Calculated properties

## MnRh₂Al₃ (#123), ε_biax = +1% in the (110) plane
MS1 results
density of states within about 0.2 eV of the Fermi level: 0.289 states/eV per atom
spin polarisation near the Fermi level: -27.26 %
largest spin moment on one atom: 1.839 μB
energy relative to the unstrained cell: 1.394 meV/atom
mean in-plane stress, positive in tension: 2.767 GPa

## HfNbV₂C₄ (#25), in the HfNbTi₂C₄ lattice
r2SCAN results
density of states within about 0.2 eV of the Fermi level: 0.429 states/eV per atom

## Lu₂RuNi₃ (#166), biaxially strained by -3.6% in the (10-10) plane, cell otherwise fixed
PBEsol results
density of states within about 0.2 eV of the Fermi level: 0.829 states/eV per atom
energy relative to the unstrained cell: 47.58 meV/atom
mean in-plane stress, positive in tension: -15.88 GPa

## HfPd₅ (#65)
LDA results
density of states within about 0.2 eV of the Fermi level: 0.444 states/eV per atom

## NbW₂CN₂ (#8)
r2SCAN+D3(BJ)-ATM results
density of states within about 0.2 eV of the Fermi level: 0.301 states/eV per atom
Drude plasma energy (mean over directions): 4.619 eV
resistivity times mean free path, ρλ (mean over directions): 12.49 10⁻¹⁶ Ω m²

## Au₃Cu₅ (#65), P = 3 GPa
BEEF-vdW results
density of states within about 0.2 eV of the Fermi level: 0.305 states/eV per atom

## MgAg₂Sn (#123)
HSE06 results
density of states within about 0.2 eV of the Fermi level: 0.251 states/eV per atom

## Ir₅Ru₃ (#123)
HISS results
remark: doubtful
density of states within about 0.2 eV of the Fermi level: 0.570 states/eV per atom

## CoAl₄ (#139), +3.38% [110]/[001] shear strain
rSCAN results
density of states within about 0.2 eV of the Fermi level: 0.394 states/eV per atom

## NbTi₃ (#139)
LAK results
density of states within about 0.2 eV of the Fermi level: 1.402 states/eV per atom
mean Fermi velocity: 2.661 10⁵ m/s

## MgLaPdAg (R3m)
HSE06 results
density of states within about 0.2 eV of the Fermi level: 0.451 states/eV per atom
mean Fermi velocity: 6.019 10⁵ m/s

## 1T-titanium ditelluride (#164), +3% [1-100]/[0001] shear strain
r2SCAN-L results
density of states within about 0.2 eV of the Fermi level: 0.460 states/eV per atom
mean Fermi velocity: 3.676 10⁵ m/s